Calculated properties

CCSD(T)//PBE0-D3(BJ) gives the gas-phase reaction NbCl4(SMe) → NbCl4 + SMe (remark: not checked against measurements) a bond dissociation enthalpy at 298 K of 205.2 kJ/mol.
ωB97M(2)//PBE0-D3(BJ) predicts that the gas-phase reaction Ti(NMe2)3(O2CH) → Ti(NMe2)3 + O2CH (remark: not checked against measurements) has a bond dissociation enthalpy at 298 K of 502.6 kJ/mol.
ωB97M(2)//PBE0-D3(BJ) gives the gas-phase reaction Cd(NMe2)2 → Cd(NMe2) + NMe2 (remark: not checked against measurements) a bond dissociation enthalpy at 298 K of 224.8 kJ/mol.
CCSD(T)//PBE0-D3(BJ) gives the gas-phase reaction Se(SH)2 → Se(SH) + SH (remark: not checked against measurements) a bond dissociation enthalpy at 298 K of 209.5 kJ/mol.
r²SCAN-D4//PBE0-D3(BJ) predicts that the gas-phase reaction ScCl3(C2H4) → ScCl3 + C2H4 (remark: not checked against measurements) has a bond dissociation enthalpy at 298 K of 79.1 kJ/mol.
ωB97M-V//PBE0-D3(BJ) predicts that the gas-phase reaction ZrCl3(OSiH3) → ZrCl3 + OSiH3 (remark: not checked against measurements) has a bond dissociation enthalpy at 298 K of 546.9 kJ/mol, a Gibbs energy of reaction at 298 K and 1 bar of 498 kJ/mol, a Gibbs energy of reaction at 500 K and 1 bar of 462 kJ/mol and a Gibbs energy of reaction at 700 K and 1 bar of 427 kJ/mol.
ωB97M(2)//PBE0-D3(BJ) predicts that the gas-phase reaction ZrF3 → ZrF2 + F (remark: not checked against measurements; a ground state's spin is unsure) has a bond dissociation enthalpy at 298 K of 671.5 kJ/mol.
CCSD(T)//PBE0-D3(BJ) gives the gas-phase reaction GeCl2(OH2) → GeCl2 + H2O (remark: not checked against measurements) a bond dissociation enthalpy at 298 K of 47.6 kJ/mol.
ωB97M(2)//PBE0-D3(BJ) predicts that the gas-phase reaction Hf(NMe2)3(OAc) → Hf(NMe2)3 + OAc (remark: not checked against measurements; the functionals disagree widely) has a bond dissociation enthalpy at 298 K of 573.5 kJ/mol.
ωB97M-V//PBE0-D3(BJ) gives the gas-phase reaction NbOCl3 → NbOCl2 + Cl (remark: not checked against measurements) a bond dissociation enthalpy at 298 K of 429.8 kJ/mol, a Gibbs energy of reaction at 298 K and 1 bar of 384 kJ/mol, a Gibbs energy of reaction at 500 K and 1 bar of 353 kJ/mol and a Gibbs energy of reaction at 700 K and 1 bar of 323 kJ/mol.
ωB97M-V//PBE0-D3(BJ) gives the gas-phase reaction BMe2(NC4H8) → BMe2 + NC4H8 (NC4H8: pyrrolidino) (remark: not checked against measurements) a bond dissociation enthalpy at 298 K of 521.4 kJ/mol, a Gibbs energy of reaction at 298 K and 1 bar of 463 kJ/mol, a Gibbs energy of reaction at 500 K and 1 bar of 421 kJ/mol and a Gibbs energy of reaction at 700 K and 1 bar of 380 kJ/mol.
PBE0-D3(BJ) predicts that the gas-phase reaction IrCp(CO)(CNMe) → IrCp(CO) + CNMe (CNMe: methyl isocyanide) (remark: not checked against measurements; a ground state's spin is unsure) has a bond dissociation enthalpy at 298 K of 296.1 kJ/mol and a reaction entropy at 298 K and 1 bar of 161 J/(mol K).
CCSD(T)//PBE0-D3(BJ) gives the gas-phase reaction ReCp(CO)2(PEt3) → ReCp(CO)(PEt3) + CO (remark: not checked against measurements) a bond dissociation enthalpy at 298 K of 281.5 kJ/mol.
PBE0-D3(BJ) predicts that the gas-phase reaction Ge(OEt)4 → Ge(OEt)3 + OEt (remark: not checked against measurements) has a bond dissociation enthalpy at 298 K of 359.3 kJ/mol and a reaction entropy at 298 K and 1 bar of 220 J/(mol K).
ωB97M(2)//PBE0-D3(BJ) predicts that the gas-phase reaction Ir(mmp)3 → Ir(mmp)2 + mmp (mmp: 1-methoxy-2-methyl-2-propoxo) (remark: not checked against measurements) has a bond dissociation enthalpy at 298 K of 256.6 kJ/mol.
ωB97M-V//PBE0-D3(BJ) predicts that the gas-phase reaction As(NMe2)2 → As(NMe2) + NMe2 (remark: not checked against measurements; spin-contaminated; a ground state's spin is unsure) has a bond dissociation enthalpy at 298 K of 229.9 kJ/mol, a Gibbs energy of reaction at 298 K and 1 bar of 180 kJ/mol, a Gibbs energy of reaction at 500 K and 1 bar of 145 kJ/mol and a Gibbs energy of reaction at 700 K and 1 bar of 110 kJ/mol.
ωB97M(2)//PBE0-D3(BJ) predicts that the gas-phase reaction GaH2Ph → GaH2 + Ph (remark: not checked against measurements) has a bond dissociation enthalpy at 298 K of 372.8 kJ/mol.
r²SCAN-D4//PBE0-D3(BJ) gives the gas-phase reaction Sn(NH2)3(NMe2) → Sn(NH2)2(NMe2) + NH2 (remark: not checked against measurements) a bond dissociation enthalpy at 298 K of 260.5 kJ/mol.
ωB97M-V//PBE0-D3(BJ) gives the gas-phase reaction SiMe3(OAc) → SiMe3 + OAc (remark: not checked against measurements) a bond dissociation enthalpy at 298 K of 526.6 kJ/mol, a Gibbs energy of reaction at 298 K and 1 bar of 471 kJ/mol, a Gibbs energy of reaction at 500 K and 1 bar of 432 kJ/mol and a Gibbs energy of reaction at 700 K and 1 bar of 394 kJ/mol.
PBE0-D3(BJ) gives the gas-phase reaction GeH3(OtBu) → GeH3 + OtBu (remark: not checked against measurements) a bond dissociation enthalpy at 298 K of 345.6 kJ/mol and a reaction entropy at 298 K and 1 bar of 165 J/(mol K).
ωB97M(2)//PBE0-D3(BJ) gives the gas-phase reaction Rh(MeCp)(C4H6) → Rh(MeCp) + butadiene (C4H6: butadiene) (remark: not checked against measurements) a bond dissociation enthalpy at 298 K of 371.6 kJ/mol.
PBE0-D3(BJ) predicts that the gas-phase reaction Zr(MeCp)(OtBu)3 → Zr(MeCp)(OtBu)2 + OtBu (remark: not checked against measurements) has a bond dissociation enthalpy at 298 K of 436.3 kJ/mol and a reaction entropy at 298 K and 1 bar of 196 J/(mol K).
ωB97M-V//PBE0-D3(BJ) predicts that the gas-phase reaction SiMe(OH)3 → Si(OH)3 + Me has a bond dissociation enthalpy at 298 K of 414.4 kJ/mol, a Gibbs energy of reaction at 298 K and 1 bar of 368 kJ/mol, a Gibbs energy of reaction at 500 K and 1 bar of 336 kJ/mol and a Gibbs energy of reaction at 700 K and 1 bar of 304 kJ/mol.
PBE0-D3(BJ) predicts that the gas-phase reaction Ru(EtCp)2 → Ru(EtCp) + EtCp (remark: not checked against measurements) has a bond dissociation enthalpy at 298 K of 571.1 kJ/mol and a reaction entropy at 298 K and 1 bar of 240 J/(mol K).